Simulation summary

| Crystal | Symmetry | Theory | Longitudinal speed of sound in a polycrystal [km/s] | Transverse speed of sound in a polycrystal [km/s] | Elastic Debye temperature [K] |
|---|---|---|---|---|---|
| F3 N1 Sr3 | No. 221 | PET-MAD-S 1.6 (machine-learned potential) | 5.493 | 3.242 | 397.3 |
| Cd2 Hg1 Mg1 S1 Se3 | No. 6 | DFT-PBEsol | 3.594 | 1.636 | 183.3 |
| TiAl3N4 | Pm-3m | DFT-PBEsol | 11.01 | 6.769 | 1083 |
| Be3 Mg1 N6 P2 | No. 1 | DFT-PBEsol | 11.08 | 6.645 | 1072 |